[r2SCAN+SOC] Al3 La1 Mn1 in Pm-3m, cubic: N(E) within ~0.4 eV of EF = 0.329 states/eV per atom